According to r²SCAN+rVV10, the reaction CH3* + H* → CH4(g) (recombinative desorption) at two neighbouring top atoms (N-CH3 and N-H) on H-passivated GaN(000-1), except at the reaction site (H on three top atoms in four, 1.05 nm² cell) (remark: not checked against measurements; its electronic state is in doubt) has a reaction energy (to the adsorbed products, before desorption) of 3.50 eV and a desorption energy of the gaseous product of 0.19 eV.
At the optB88-vdW//rev-vdW-DF2 level, the surface reaction CH2NH2* → CH2NH* + H* on the Si-terminated MnP-type RhSi(011) surface (axes b < a < c) (remark: not checked against measurements) shows a reaction energy (each species adsorbed separately) of 0.14 eV.
According to optB88-vdW//r²SCAN+rVV10, the reaction RuO4 → RuO4* (between the inhibitors) at a full inhibitor layer of acetylacetone (enol) (bound by Hacac → C5H7O2* + ½ H2; 3.4 per nm²) on bare TiN(100) (1.78 nm² cell) (remark: not checked against measurements; other bonds change too) has a reaction energy (from the separated reactants to the adsorbed products) of -2.87 eV.
At the RPBE//rev-vdW-DF2 level, Al(CH3CH(CH2)CH3)I* decomposition to Al(CH3CH(CH2)CH3)* + I* on the aluminum-terminated (110) surface of Al3Ta (remark: this method puts whole depositions too far uphill) shows a reaction energy (each species adsorbed separately) of 0.21 eV.
According to r²SCAN+rVV10, the reaction N-H* + SiMe3(NEt2) → N-SiMe3* + HNEt2 (SiMe3(NEt2) = (diethylamino)trimethylsilane) on amorphous Si3N4 with 4.3 NH2 and 4.3 NH per nm² (1.16 nm² cell) (remark: not checked against measurements; its edge-sharing tetrahedra may be unusually reactive; one patch of a glass that a learned potential made; the slab has a lower form) has a reaction energy (from the separated reactants to the adsorbed products) of -0.98 eV, a reaction energy (from the separated reactants to the separated products) of -0.35 eV, a reaction energy (from the separated reactants to the separated products, with the surface annealed) of -0.50 eV and a desorption energy of the gaseous product of 0.63 eV.
According to rev-vdW-DF2, bond scission in adsorbed CHC yielding C2* + H* on the Ni/Si termination of NiSi(010) (Miller indices for b < a < c) (remark: not checked against measurements; the surface itself rearranges) has a reaction energy (each species adsorbed separately) of 0.37 eV.
According to rev-vdW-DF2, the reaction Al(CH3CH(CH2)CH3)3F* → Al(CH3CH(CH2)CH3)3* + F* on Al/Ir-terminated IrAl(110) (remark: this method puts whole depositions too far uphill; a bond is so stretched that an adsorbate may be little more than its pieces) has a reaction energy (each species adsorbed separately) of 0.71 eV.
At the optB88-vdW//rev-vdW-DF2 level, the elementary step BH3* + Br* → BH2* + HBr* on Mo(321) (remark: not checked against measurements) shows a reaction energy (each species adsorbed separately) of 2.12 eV.
According to PBE0-D3(BJ) on r²SCAN+rVV10 geometries, the reaction Hf-O + H2O → Hf-OH + H-O of one molecule with one Hf-O bond in amorphous phase of Hf2Si2O5N2 (at one 2.02 Å bond picked for a low transition state, with the attacked Hf bonded to 3 O and 2 N, and the leaving O to 3 Hf at angles of 122° and 133° to the bond) (remark: the same calculation in r2SCAN+rVV10 missed its lab check on reaction energies; a learned potential made the glass; other bonds change too; the search is unsure in glasses with a metal; the attacked bond doesn't fully break) has a reaction energy (from the free gas and the empty glass, negative if favourable) of -1.94 eV.
At the RPBE//r²SCAN+rVV10 level, the reaction Cl* + H* → HCl(g) (recombinative desorption) at neighbouring atoms of two dimers in one row (Si-Cl and Si-H) on Si(001)-(2×1):H with one As atom in the nearest like top-layer position not directly bonded to the reaction site, which is itself not part of the H coverage (no H on As, 2.36 nm² cell) (remark: not checked against measurements) shows a reaction energy (to the separated products) of 2.74 eV, a reaction energy (to the adsorbed products, before desorption) of 2.71 eV and a desorption energy of the gaseous product of 0.03 eV.
At the RPBE//rev-vdW-DF2 level, Mo(NH3)Cl2(ad) → Mo(NH2)Cl2(ad) + H(ad) on β-Mo2N(001) (Mo/N-terminated) (remark: this method puts whole depositions too far uphill) shows a reaction energy (each species adsorbed separately) of -0.12 eV.
At the r²SCAN+rVV10//rev-vdW-DF2 level, the reaction Rh(EtCp)(cod)* → Rh(cod)* + (EtCp)* on Rh(211) (cod: 1,5-cyclooctadiene) (remark: this method puts whole depositions too far uphill; the slab's lower magnetic state isn't used) shows a reaction energy (each species adsorbed separately) of -1.73 eV.
At the RPBE//rev-vdW-DF2 level, the decomposition of chemisorbed or physisorbed CH3CHCH3 to surface-bound CH3CCH3 and H on Co/Si-terminated CoSi(100) (remark: not checked against measurements) shows a reaction energy (each species adsorbed separately) of 0.47 eV.
According to optB88-vdW//r²SCAN+rVV10, the reaction RuCpEt(CO)2 → Ru(C5H5)(CO)2* + Et* (RuCpEt(CO)2 = dicarbonyl(cyclopentadienyl)(ethyl)ruthenium) on clean C54-TiSi2(001) (1.57 nm² cell) (remark: not checked against measurements; other bonds change too; the slab has a lower form) has a reaction energy (from the separated reactants to the adsorbed products, with the surface annealed) of -3.12 eV.
At the optB88-vdW//rev-vdW-DF2 level, the loss of one H atom from adsorbed CH3C(C)CHC(CH3)CHO to the Ru(10-11) surface, leaving CH3C(C)CC(CH3)CHO* and H* (remark: not checked against measurements) shows a reaction energy (each species adsorbed separately) of -0.11 eV.
According to rev-vdW-DF2, CH3O* ⟶ CH3* + O* at the Si-terminated (011) facet of IrSi (lattice constants b < a < c) (remark: not checked against measurements) has a reaction energy (each species adsorbed separately) of 0.14 eV.
At the RPBE//r²SCAN+rVV10 level, the reaction Sb (adatom) + Ge (top layer) → Sb (top layer) + Ge (adatom) (an adatom's exchange into the top layer) on clean Si(001)-(2×1) with its surface layer replaced by Ge (2.36 nm² cell) (remark: not checked against measurements) shows a reaction energy of -0.11 eV.
At the PBE0-D3(BJ) on r²SCAN+rVV10 geometries level, the reaction P=O + HF → P(F)-OH of one molecule with one P=O bond in Si32P4O74 supercell representing PSG with Si/P = 8 (at one 1.45 Å bond picked as typical, with the attacked P bonded to O at 1.45, O at 1.55, O at 1.55 and O at 1.59 Å, and the double bond's O to 1 P) (remark: the same calculation in r2SCAN+rVV10 missed its lab check on reaction energies; the glass is a bond-switching model) shows a reaction energy (from the free gas and the empty glass, negative if favourable) of 0.23 eV.
At the rev-vdW-DF2 level, the reaction CO* → C* + O* on Al/Ni-terminated NiAl(110) precovered with 4.3 CO per nm² (0.94 nm² cell) (remark: not checked against measurements) shows a reaction energy (each species adsorbed separately) of -0.40 eV.
According to r²SCAN+rVV10, the reaction [S]* + Hf(NEtMe)4 → NEtMe* + [S]Hf(NEtMe)3* (Hf(NEtMe)4 = tetrakis(ethylmethylamido)hafnium) at a full inhibitor layer of butanethiol (bound by BuSH → C4H9* + S* + ½ H2; 2.7 per nm²) on W (110), bare (1.48 nm² cell) (remark: not checked against measurements) has a reaction energy (from the separated reactants to the adsorbed products) of -0.44 eV and a reaction energy (from the separated reactants to the separated products) of 4.28 eV.
At the r²SCAN+rVV10//rev-vdW-DF2 level, the elementary step Ir(CH2CHCH2)3* + O* → Ir(CH2CHCH2)2* + CH2CH(CH2)O* on Ir(211) (remark: this method puts whole depositions too far uphill) shows a reaction energy (each species adsorbed separately) of 0.12 eV.
According to optB88-vdW//rev-vdW-DF2, the fragmentation of adsorbed CH3C(CH)NCHC into CH3C(CH)N and CHC adspecies on Si-terminated CoSi2(111) (remark: not checked against measurements) has a reaction energy (each species adsorbed separately) of 0.22 eV.
At the RPBE//rev-vdW-DF2 level, the splitting of surface-bound BO into adsorbed boron and oxygen atoms on Al-terminated Al3Ti(110) (remark: not checked against measurements; the surface itself rearranges) shows a reaction energy (each species adsorbed separately) of 0.58 eV.
According to HSE06-D3(BJ)//r²SCAN+rVV10, the reaction Sc (adatom) + Ga (top layer) → Sc (top layer) + Ga (adatom) (an adatom's exchange into the top layer) on clean GaN(11-20) (1.14 nm² cell) (remark: not checked against measurements) has a reaction energy of -1.93 eV and a reaction energy (to the product, at the best site found) of -2.09 eV.